DFT results

Crystal  Space group  System  Functional  WF [eV]
intermetallic LaIrPtAl2(100) surface  P4/nmm  outermost layer LaIrPtAl2, subsurface LaIrPtAl2  DFT-r2SCAN  3.90
W5Si3  I4/mcm  (101) surface, ending in W over Si  DFT-r2SCAN  4.68
YCo4B4  P42/nmc  (001) surface, ending in 2 Co over 2 B  DFT-r2SCAN  4.80
Er4Pt9Al24  P-1  (010) surface, ending in Er over PtAl, Al, 2 Al, PtAl, Al, Al, PtAl, 2 Al, Al, PtAl, Er, Al and PtAl2  DFT-r2SCAN  4.06
intermetallic GdCu4In(111) surface  F-43m  outermost layer In, subsurface Cu  DFT-r2SCAN  4.59
intermetallic Zr3Cu(001) surface  P4/mmm  outermost layer Zr, subsurface Zr and Cu  DFT-r2SCAN  3.73
Sc6Zr2O  C2/m  (001) surface, ending in ScZr over ScZr  DFT-r2SCAN  3.76
CuEu2O14S2Te2(011) surface  P-1  outermost layer a half-occupied layer of O, subsurface O, a half-occupied layer of S, O, a half-occupied layer of O and Eu  DFT-r2SCAN  8.38
Ca2CoRhO6 (calcium cobalt rhodium oxide)  P-1  (010)-oriented surface, outermost layer O, subsurface Rh  DFT-r2SCAN  5.99
NiPd3Si4 (nickel palladium silicide)  P2_1/m  (100)-oriented surface, outermost layer a half-occupied layer of Pd, subsurface Si  DFT-r2SCAN  4.56
UPtGe (uranium platinum germanide)  Imm2  (101)-oriented surface, outermost layer a half-occupied layer of Pt, subsurface 2 Ge  DFT-r2SCAN  4.58
TaNiP8 (tantalum nickel phosphide)  P-31c  (10-11)-oriented surface, outermost layer a half-occupied layer of P, subsurface P  DFT-r2SCAN  4.66
intermetallic Nb6Sn5(001) surface  Immm  outermost layer Nb, subsurface Sn  DFT-r2SCAN  4.19
Cr2VTe4 (chromium vanadium telluride)  C2/m  (100)-oriented surface, outermost layer Te, subsurface V  DFT-r2SCAN  5.38
cubic Laves phase Al2Lu(111) surface  Fd-3m  outermost layer a half-occupied layer of Lu, subsurface Al  DFT-r2SCAN  3.75
LuPd2Si2 (lutetium palladium silicide)  I4/mmm  (001)-oriented surface, outermost layer a half-occupied layer of Si, subsurface 2 Pd  DFT-r2SCAN  4.74